First-principles data

Within r2SCAN, a neutral Ag vacancy in Ag₃InGa₂Se₆ (I4̄) (silver chemical potential at its upper limit) is found to have a ΔEf of 0.7 eV.

Within r2SCAN+rVV10, a neutral Se vacancy in PdRh₂Se₄ (Fd3̄m) (selenium chemical potential at its upper limit) is found to have a ΔEf of 2.8 eV.

A neutral O vacancy in LaNiB₃O₇ (Cmme) (oxygen chemical potential at its upper limit) was studied in r2SCANh, where its ΔEf equals 6.4 eV.

A neutral O vacancy in AgIr₂O₆ (P3̄1m) (oxygen chemical potential at its upper limit) was studied in r2SCAN, where its ΔEf equals 2.4 eV.

A neutral O vacancy in Co₃In₂O₈ (C2/m) (oxygen chemical potential at its upper limit) was studied in r2SCAN+U, where its ΔEf equals 2.3 eV.

Within r2SCAN, a neutral Cd vacancy in KAuCd₂ (R3m) (cadmium chemical potential at its upper limit) is found to have a ΔEf of 0.5 eV.

Within HSE06+D3, a neutral S vacancy in chalcopyrite AgInS2 (I-42d) (S-rich) is found to have a ΔEf of 2.2 eV.

A neutral Cu vacancy in YCuTe₂ (P2/m) (copper chemical potential at its upper limit) was studied in r2SCAN+rVV10, where its ΔEf equals -0.1 eV.

Within r2SCAN+rVV10, a neutral Si vacancy in MgSiF₆ (magnesium fluosilicate) (R3̄) (silicon chemical potential at its upper limit) is found to have a ΔEf of 20.8 eV.

A neutral Cu vacancy in KCu₃Se₂ (C2/m) (copper chemical potential at its upper limit) was studied in r2SCAN, where its ΔEf equals -0.2 eV.

Within r2SCAN+U, a neutral O vacancy in SrLaMnSbO₆ (Pc) (oxygen chemical potential at its upper limit) is found to have a ΔEf of 4.5 eV.

Within r2SCAN, a neutral O vacancy in Ba2NiScPO3 (P4/nmm) (O-rich) is found to have a ΔEf of 6.0 eV.

Within r2SCAN+rVV10, a neutral Ag vacancy in ordered AgIn₀.₅Ga₀.₅Se₂ (I4̄) (silver chemical potential at its upper limit) is found to have a ΔEf of 0.6 eV.

A neutral N vacancy in Ti4SiN2 (P63/mmc) (N-rich) was studied in r2SCAN, where its ΔEf equals 4.2 eV.

Within r2SCAN, a neutral O vacancy in La2Hg3O6 (R-3c) (O-rich) is found to have a ΔEf of 2.4 eV.

A neutral O vacancy in ilmenite-type magnesium metastannate (oxygen chemical potential at its upper limit) was studied in r2SCAN, where its ΔEf equals 4.6 eV.

Within r2SCAN, a neutral Mg vacancy in Mg₅Au₃ (I4/mcm) (magnesium chemical potential at its upper limit) is found to have a ΔEf of 0.7 eV.

Within r2SCAN, a neutral Co vacancy in Fe₃Co₃Si₂ (R3m) (cobalt chemical potential at its upper limit) is found to have a ΔEf of 1.4 eV.

A neutral Ni vacancy in GdNi2 (Fd-3m) (Ni-rich) was studied in r2SCAN, where its ΔEf equals 2.0 eV.

A neutral Hg vacancy in Hg2CdTe2S (Cc) (Hg-rich) was studied in r2SCAN+rVV10, where its ΔEf equals 1.4 eV.

Within r2SCAN, a neutral N vacancy in Mg2HfTa3N6 (P63/mcm) (N-rich) is found to have a ΔEf of 3.6 eV.

A neutral Se vacancy in Sc5SiSe4 (I4/m) (Se-rich) was studied in r2SCAN, where its ΔEf equals 4.3 eV.

A neutral S vacancy in 1T-platinum disulphide (P3̄m1) (sulfur chemical potential at its upper limit) was studied in r2SCANh, where its ΔEf equals 2.1 eV.

Within r2SCAN, a neutral O vacancy in Al₄B₆O₁₅ (R3) (oxygen chemical potential at its upper limit) is found to have a ΔEf of 6.7 eV.